Computed values

DFT-r2SCAN run on BaYPt2Zn2 (space group P-3m1, #164) finished: lightness (L*) = 81, a* = -3, CIELAB b* = 16, CIELAB chroma C* = 16
DFT-r2SCAN run on Ti2Pd3Cu (space group P4mm, #99) finished: lightness (L*) = 75, a* = 1, CIELAB b* = -2, CIELAB chroma C* = 3
DFT-r2SCAN run on Ti2TaMo (space group F-43m, #216) finished: lightness (L*) = 77, a* = 1, CIELAB b* = 4, CIELAB chroma C* = 4
DFT-r2SCAN run on Ca2PdGa3Al4 (space group P-4m2, #115) finished: lightness (L*) = 79, a* = -3, CIELAB b* = -4, CIELAB chroma C* = 5
DFT-r2SCAN run on LaAg2Al4Si (space group P4/nmm, #129) finished: lightness (L*) = 78, a* = 1, CIELAB b* = -1, CIELAB chroma C* = 1
DFT-r2SCAN run on NiRh2Ir (space group P4mm) finished: lightness (L*) = 91, a* = 0.00, CIELAB b* = 3, CIELAB chroma C* = 3
DFT-r2SCAN run on La2PdSi (space group Amm2, #38) finished: lightness (L*) = 75, a* = 1, CIELAB b* = 5, CIELAB chroma C* = 5
DFT-r2SCAN run on BaLaGa (space group P4/nmm, #129) finished: lightness (L*) = 77, a* = 1, CIELAB b* = -9, CIELAB chroma C* = 9
DFT-r2SCAN run on MgNiIrAl (space group F-43m, #216) finished: lightness (L*) = 80, a* = 2, CIELAB b* = 6, CIELAB chroma C* = 6
DFT-r2SCAN run on CaPd2Zn3 (space group P6/mmm) finished: lightness (L*) = 87, a* = -2, CIELAB b* = 19, CIELAB chroma C* = 19
DFT-r2SCAN run on Ca3AgZn2 (space group P4/mmm, #123) finished: lightness (L*) = 74, a* = 11, CIELAB b* = -5, CIELAB chroma C* = 12
DFT-r2SCAN run on NiRhPd (space group I4mm, #107) finished: lightness (L*) = 89, a* = -2, CIELAB b* = 4, CIELAB chroma C* = 5
DFT-r2SCAN run on CaPt (space group P63/mmc) finished: lightness (L*) = 63, a* = 12, CIELAB b* = -3, CIELAB chroma C* = 12
r2SCAN+U run on Sr2MnScO6 (space group Fm-3m, #225) finished: lightness (L*) = 40, a* = -1, CIELAB b* = -10, CIELAB chroma C* = 10
DFT-r2SCAN run on PdPtAuAl (space group P4mm, #99) finished: lightness (L*) = 82, a* = 2, CIELAB b* = 11, CIELAB chroma C* = 11
DFT-r2SCAN run on ScMgRhGa (space group F-43m, #216) finished: lightness (L*) = 68, a* = -2, CIELAB b* = -1, CIELAB chroma C* = 2
DFT-r2SCAN run on VFe4Ni3 (space group Immm, #71) finished: lightness (L*) = 85, a* = 0.00, CIELAB b* = 2, CIELAB chroma C* = 2
DFT-r2SCAN run on Mg2Rh2IrZn5 (space group P4/mbm) finished: lightness (L*) = 72, a* = -1, CIELAB b* = -2, CIELAB chroma C* = 3
DFT-r2SCAN run on Hf5Fe3 (space group P4/mmm, #123) finished: lightness (L*) = 76, a* = 4, CIELAB b* = 3, CIELAB chroma C* = 5
DFT-r2SCAN run on Mn3GeC (space group Pm-3m, #221) finished: lightness (L*) = 77, a* = -2, CIELAB b* = 3, CIELAB chroma C* = 4
DFT-r2SCAN run on NbVWRu (space group F-43m) finished: lightness (L*) = 83, a* = 1, CIELAB b* = -1, CIELAB chroma C* = 2
DFT-r2SCAN run on Sr2IrSnN (space group P4/mmm, #123) finished: lightness (L*) = 75, a* = 14, CIELAB b* = 9, CIELAB chroma C* = 17
DFT-r2SCAN run on LiCa2Si3 (space group Pnnm, #58) finished: lightness (L*) = 69, a* = 1, CIELAB b* = -1, CIELAB chroma C* = 1
DFT-r2SCAN run on FePd3 (space group I4/mmm) finished: lightness (L*) = 86, a* = -1, CIELAB b* = 1, CIELAB chroma C* = 2